Crystal, System, Functional, Remark, log10 of the rate constant of the reverse reaction in s⁻¹ at 250 °C
bare W(110), "reaction Si2Cl6 → Si2Cl3* + Cl* + Cl* + Cl* (in which further bonds part too), 1.13 nm² cell, gas at 10 Pa", transition-state theory on rev-vdW-DF2//r2SCAN+rVV10, "this method missed its lab check on sticking probabilities; a lower, reacted state exists; other bonds change too", -34.6